{"compound": "O interstitial in low-density amorphous InGaZnO4 (5.53 g/cm³)", "system": "at a site where it rests at charge 0 as a peroxide ion, with O bonded to Zn at 1.98 Å, In at 2.17 Å, and O bonded to Ga at 1.99 Å, Zn at 2.05 Å, In at 2.57 Å", "method": "r2SCAN", "remark": "a learned potential made the glass; not checked against measurements, and a related check on crystals missed; the RPA puts such levels lower in energy; one site in one model", "E_CBM - E(-2/0) [eV]": 0.72}